The (110) facet of Ru3B (space group Cmcm, orthorhombic) (13.3 Å film) was studied in GGA-PBEsol, where its E_vac − EF equals 4.5 eV.
Within HSE, the (11-20) facet of Mg3TiRh4 (space group R-3m, rhombohedral) (8.7 Å film) is found to have an E_vac − EF of 4.2 eV.